With DFT (PBEsol), we obtain for CoAg [P-6m2, No. 187] (-3% (11-20) biaxial strain) a volume of 13.4 Å³/atom.